r2SCAN meta-GGA run on LaYFe4 (F-43m, cubic) finished: net spin moment = 1.34 Bohr magnetons per atom
r2SCAN meta-GGA run on ScTiNi14 (P4/mmm, tetragonal) finished: net spin moment = 0.44 Bohr magnetons per atom
r2SCAN meta-GGA run on SrLa3Cu2O8 (Amm2, orthorhombic) finished: net spin moment = 0.07 Bohr magnetons per atom
r²SCAN+U run on La16Ni8O33 (I-4, tetragonal) finished: net spin moment = 0.25 Bohr magnetons per atom
r²SCAN+U run on NiPd2F9 (P321, trigonal) finished: net spin moment = 0.08 Bohr magnetons per atom
r2SCAN meta-GGA run on Sc4FeGa (P-1, triclinic) finished: net spin moment = 0.00 Bohr magnetons per atom
r2SCAN meta-GGA run on ordered W0.25Mo0.75Fe2 (P3m1, trigonal) finished: net spin moment = 1.77 Bohr magnetons per atom
r2SCAN meta-GGA run on La6Pt3Ag (P21/m) finished: net spin moment = 0.04 Bohr magnetons per atom